DFT results

MnC6I2 in P-3m1 by r2SCAN+rVV10 -> formation energy -0.26 eV/atom
YAuGe in P6_3mc by r2SCAN meta-GGA -> formation energy -0.85 eV/atom
Na4NiOF4 in P4/nmm by r2SCAN+U -> formation energy -2.56 eV/atom
NdFeRh3B in P6/mmm by r2SCAN meta-GGA -> formation energy -0.59 eV/atom
LaFePt4 in Cmmm by r2SCAN meta-GGA -> formation energy -0.80 eV/atom
InI in Cmcm by r2SCAN+rVV10 -> formation energy -0.52 eV/atom; vs experiment: formation enthalpy = -115.9 kJ/mol, or -0.6006 eV/atom (orthorhombic, 298 K)
MoB2 in P63/mmc by r2SCAN meta-GGA -> formation energy -0.45 eV/atom; vs experiment: MoB2 (phase not stated): formation enthalpy = -23 kcal/mol (298 K)
Ta11W3Pt2Se2 in P4mm by r2SCAN+rVV10 -> formation energy -0.36 eV/atom
aluminum orthoarsenate in C222_1 by r2SCAN meta-GGA -> formation energy -2.16 eV/atom; vs experiment: AlAsO4 (P3121): formation enthalpy = -1431.1 kJ/mol (298.15 K)
RaBa2Ac2Sb2Se3 in R3m by r2SCAN+rVV10 -> formation energy -1.96 eV/atom
Li2NiMnO4 in P1 by r2SCAN+U -> formation energy -1.93 eV/atom
bismuth zinc titanate in I4mm by r2SCAN+U -> formation energy -1.99 eV/atom
Cs2Ac3SbPo4 in R-3m by r2SCAN+rVV10 -> formation energy -1.52 eV/atom
NiAuO2 in P6_3/mmc by r2SCAN+rVV10 -> formation energy -0.82 eV/atom
CuAlP2S6 in P-31c by r2SCAN+rVV10 -> formation energy -0.53 eV/atom
CaSnAs2 in I-42d by DFT (PBE) -> formation energy -0.49 eV/atom
Rb2TcF6 in P-3m1 by r2SCAN meta-GGA -> formation energy -2.87 eV/atom
vacancy-ordered double perovskite cesium hexabromoplatinate(IV) by r2SCAN+rVV10 -> formation energy -1.24 eV/atom
Ag2Fe2TeSe3 in C2 by HSE06 hybrid DFT -> formation energy -0.35 eV/atom
Fe4O5 in I4/m by r2SCAN+U -> formation energy -1.50 eV/atom
LaZnSi in P6_3/mmc by DFT (PBE) -> formation energy -0.65 eV/atom
PbEuO2Cl in Cmcm by r2SCAN+rVV10 -> formation energy -2.27 eV/atom
TlAgTe2 in P4/nmm by r2SCAN+rVV10 -> formation energy -0.19 eV/atom; vs experiment: TlAgTe2 (phase not stated): formation enthalpy = -62.1 kJ/mol (298 K, EMF)
sodium tetrathiotantalate in Cmc2_1 by DFT (PBE) -> formation energy -1.14 eV/atom
Zn2FeAl3O8 in R-3m by r2SCAN+U -> formation energy -2.65 eV/atom
Ni5Zr3Te6 in Cm by r2SCAN+rVV10 -> formation energy -0.63 eV/atom
LiBaMg in Cmcm by r2SCAN meta-GGA -> formation energy -0.04 eV/atom
BaAg2TiS4 in I-42m by r2SCAN meta-GGA -> formation energy -1.26 eV/atom
Rb4Fe3Cl12 in R-3m by r2SCAN+U+rVV10 -> formation energy -1.64 eV/atom
PdReCl6 in R-3 by r2SCAN+rVV10 -> formation energy -0.82 eV/atom
Sc2Pt3Zn in P4/mmm by r2SCAN meta-GGA -> formation energy -1.12 eV/atom
wurtzite indium mononitride in P6_3mc by r2SCAN meta-GGA -> formation energy -0.10 eV/atom; vs experiment: formation enthalpy = -4.2 kcal/mol (298 K)